Compound; Symmetry; System; Method; Remark; Highest stable charge [e]
polar orthorhombic HfO2; No. 29; V(O)–Sr(Hf) center; HSE06; "the host may rearrange around Sr_Hf–v_O(+2); shallow levels aren't counted"; 2